DFT results

GGA-PBEsol predicts that the (V_{Rh}–C_{i}) defect complex in RhSi (rhodium silicide) (P2_13) (in a hole beside the vacant site) (remark: not checked against measurements) has a formation energy relative to that of C's most stable site (extreme Rh-rich limit, where a native defect costs no energy) of 2.80 eV, a formation energy relative to that of C's most stable site (extreme Si-rich limit, where a native defect costs no energy) of 0.00 eV and a formation energy relative to that of C's most stable site (chemical potentials midway between their two extremes) of 0.79 eV.